Calculated properties

Ge4STe3 [Pm] / rVV10 / formation energy -0.17 eV per atom
Li16SBr11Cl4 [P1] / PBE / largest spin moment on one atom 0.397 μB
B1 MgS (001) surface, 7.8 Å thin film / PBE / ionization energy 5.58 eV
monoclinic In$_{2}$Al$_{2}$N$_{3}$P (010) surface [Cm, monoclinic], 8.8 Å thin film / PBE+D3(BJ) (remark: doubtful: it includes the strain energy of another functional's geometry) / surface energy 1.19 J/m²
monoclinic ordered In$_{0.25}$Ga$_{0.5}$Al$_{0.25}$P (010) surface [Cm, monoclinic], 3.9 Å thin film / PET-MAD-S 1.6 (machine-learned potential) / surface energy 0.64 J/m²
HfTaSe4 [C2/m], sheet, 3 layers / LDA / density of states within about 0.2 eV of the Fermi level 0.390 states/eV per atom
monoclinic CdZn$_{2}$O$_{3}$ [Cm, monoclinic] / PBE+D3(BJ) / calculated band gap 0.26 eV
orthorhombic PdAuSn$_{8}$ [C222, orthorhombic] / PET-MAD-S 1.6 (machine-learned potential) / lowest optical phonon at the zone centre (negative if imaginary) 42.15 cm⁻¹